First-principles data

[PBE] GaInPAs (space group Cm, #8), S substitutional on P (next to 3 Ga and 1 In), 1 in 8 (remark: doubtful): substitution energy = 0.06 eV